At the HSE level, the In_Hf–H_i complex in monoclinic HfO2 in No. 14 shows a binding energy (positive if they attract) (In_Hf(0) + H_i(+1) → In_Hf–H_i(+1)) of 0.29 eV, a binding energy (positive if they attract) (In_Hf(-1) + H_i(+1) → In_Hf–H_i(0)) of 0.48 eV and a binding energy (positive if they attract) (In_Hf(-1) + H_i(-1) → In_Hf–H_i(-2)) of -0.13 eV.